DFT results

* AgCuIn2Te4 (I-4): HSE06 calculated direct band gap 0.97 eV, calculated band gap including spin-orbit coupling 0.71 eV, calculated minimum vertical band gap in the presence of SOC 0.71 eV
* RhFe4 (R-3m): r2SCAN μ_0M_s 2.29 T, degree of spin polarisation at the Fermi energy -30 % [measured: Fe0.8Rh0.2 (alloy): saturation moment per atom = 2.42 μB]
* Tl2Rh2NpS6 (C2/m): r2SCAN splitting between the top valence band and the next same-spin band 0.11 eV
* C10H6Cu2N4 (C2/c): r²SCAN+rVV10 density-of-states mass of conduction electrons 4.9 m₀, effective density of states at the conduction band edge at 300 K 2.7e+20 cm⁻³, ΔE to next CB 0.14 eV, hole effective mass 4.0 m₀, m_dh* 11 m₀, N_V (300 K) 9.3e+20 cm⁻³
* Tl4FeF6 (P4/mnc): r²SCAN+U magnetic moment 0.00 μB per atom
* Y2La4Ca (R-3m): r2SCAN E_f 0.01 eV/atom
* Sm6TcO12 (R-3): r2SCAN N_V (300 K) 1e+21 cm⁻³, splitting between the top valence band and the next same-spin band 0.93 eV, energy separation between the spin-up and spin-down valence-band maxima 1.01 eV
* Mo3Sr2As3 (P-6m2): r2SCAN ρ × λ (worst axis) 220 ×10⁻¹⁶ Ω m²
* Sc4Mg3Fe (P4/mmm): r2SCAN average Bader volume of Sc 16.8 Å^3, average Bader volume of Mg 25.5 Å^3, average Bader volume of Fe 30.3 Å^3
* VNb2Si6 (C222): r2SCAN unscreened Drude plasma energy 3.16 eV, smallest principal value of unscreened ħω_p 2.77 eV, energy of the lowest-lying plasmon 20.57 eV, percentage of solar radiation absorbed by an opaque slab 50 %, T_vis of a 10 nm film 17 %, width of the hyperbolic frequency range 0.00 eV
* LuRbSe2 (R-3m): HSE06 calculated direct band gap 3.60 eV, calculated band gap including spin-orbit coupling 2.59 eV, calculated minimum vertical band gap in the presence of SOC 3.42 eV
* Ru3Y2Si (P63/mmc): r2SCAN average Bader volume of Y 14.4 Å^3, average Bader volume of Ru 19.9 Å^3, average Bader volume of Si 16.1 Å^3
* HgBF4Cl (C2/m): r²SCAN+rVV10 shifted to the HSE06 gap refractive index n (λ → ∞) 1.62, high-frequency dielectric constant 2.61, refractive index at 589 nm 1.64, optical birefringence (λ → ∞) 0.191, double refraction for 589 nm light 0.214, V-number 34
* ZrIr6Zn5 (Cmmm): r2SCAN ρ × λ (worst axis) 12.5 ×10⁻¹⁶ Ω m²
* Ag3YSe3 (R-3): r2SCAN density-of-states mass of conduction electrons 0.17 m₀, effective density of states at the conduction band edge at 300 K 1.8e+18 cm⁻³, ΔE to next CB 1.49 eV, hole effective mass 0.68 m₀, m_dh* 3.0 m₀, N_V (300 K) 1.3e+20 cm⁻³
* gamma2-Zn3Au: r2SCAN E_f -0.18 eV/atom [measured: formation enthalpy = -93.8 kJ/mol, or -0.243 eV/atom (298 K)]